Calculated properties

crystal & symmetry & case & method & remark & result \\
\hline
an O vacancy with added NH near the interface of amorphous HfO2 on amorphous In2O3 & - & 1.0 Å into the amorphous HfO2 from interface 1 & HSE06 hybrid DFT & one site in one model & spin-only total magnetic moment of the supercell, charge state 0 0.00 μ_B \\
gaseous (1,3-cyclohexadiene)(methylcyclopentadienyl)iridium (Ir(MeCp)(chd)) & - & Ir atom (bonded to 9 C), molecule in isolation & r²SCAN ΔSCF on r²SCAN+rVV10 geometries & its lab check passed, but lacked some of these elements; less sure for a transition metal in a compound & core-level Ir 4f7/2 binding-energy shift (relative to Ir bonded to 6 O in gaseous Ir(acac)3) -0.62 eV; initial-state part of the Ir 4f7/2 shift (relative to Ir bonded to 6 O in gaseous Ir(acac)3) -0.61 eV; final-state (screening) part of the Ir 4f7/2 shift (relative to Ir bonded to 6 O in gaseous Ir(acac)3) -0.01 eV \\
monoclinic ZrO$_{2}$ & P2$_{1}$/c, No. 14 & rhenium dopant on a zirconium site (Re$_{Zr}$), lowest-energy configuration for each charge state & HSE06 hybrid DFT & the supercell may bias an open shell's anisotropy; not checked against measurements & thermodynamic transition level ε(+2/+1) relative to the valence band maximum at a hydrostatic volumetric strain of -1.5% 2.004 eV; thermodynamic transition level ε(+2/+1) relative to the valence band maximum at a hydrostatic volumetric strain of +1.5% 2.036 eV; ε(+2/+1) − E$_{VBM}$ at -2% biaxial (001) strain 2.173 eV; ε(+2/+1) − E$_{VBM}$ at +2% biaxial (001) strain 1.951 eV; CTL (+2/+1) referenced to the valence band edge at -1% strain, uniaxial loading along [100] 2.047 eV; CTL (+2/+1) referenced to the valence band edge at +1% strain, uniaxial loading along [100] 1.973 eV \\
gas-phase HCl activation by Ni(PF$_{3}$)$_{3}$ through oxidative addition to yield NiHCl(PF$_{3}$)$_{3}$ & - & - & ωB97M-V//ωB97X-D3(BJ) & this method missed its lab check on activation energies & 298 K activation enthalpy for the singlet channel measured from the separated-reactant asymptote 9.7 kJ/mol \\
V_O + H near the interface of a-HfO$_{2}$ on a-SiO$_{2}$ & - & 1.2 angstroms inside the HfO$_{2}$ (amorphous) from interface 1 & r2SCAN meta-GGA & one site in one model; a metastable level in HSE06; the glass itself may hold the carrier; the passivant doesn't stay bonded at the defect; the same calculation in HSE06 missed its lab check & (+2/+1) charge transition level above the VBM of amorphous HfO$_{2}$ 0.69 eV \\
third transition state in the aqueous cleavage of the Hf-O bond of HfF3-OSi(OH)3 (a cluster model of a silicate of Hf) by HF2⁻ & - & 3 further explicit waters, etchant at 1 mol/L, a path on which the metal first binds the new group; at this point: Hf-O breaks & ωB97M-V/SMD//B3LYP-D4 & - & Hf-O WBO (bond to leaving group) 0.10; partial charge on the central Hf from IAO population analysis 1.90 e; leaving O atom charge (IAO) -0.92 e \\
Si-I & - & substitutional cobalt (Co$_{Si}$), charge 0, spin 1/2, about C3v symmetry, nucleus: Si with 1 Co at 2.31 Å and 3 Si at 2.35 Å, 2.31 Å from the atom with the most spin & r²SCAN on HSE06 geometries & not fully relaxed; may be spin-contaminated; the isotropic part lacks core polarization & isotropic ²⁹Si hyperfine parameter A$_{iso}$ -59.4 MHz; anisotropic part b of the silicon-29 hyperfine interaction (where A∥ = a + 2b) -13.7 MHz \\
gas-phase dissociative electron attachment e⁻ + Al(vinyl)Cl2 → Al(vinyl)Cl + Cl⁻ & - & - & CCSD(T)//ωB97X-D3(BJ) & not checked against measurements & thermochemical threshold at 0 K 1.61 eV \\